Computed values

Compound; Symmetry; Case; Method; Remark; Electric quadrupole interaction constant eQV_zz/h of O-17 [MHz]; Spin density integrated over the atom's Voronoi cell [electrons]
monoclinic HfO2; P21/c; Sn on Hf's site next to interstitial H, charge 0, spin 1/2, about C1 symmetry, nucleus: O with 3 Hf at 2.12 to 2.20 Å and 1 Sn at 2.24 Å, 2.24 Å from the atom with the most spin; r²SCAN on HSE06 geometries; this charge is never the stable one; -1.10; 0.095